At the r²SCAN level, hexagonal NbCoZn in P-62m shows a formation energy of -0.1 eV/atom.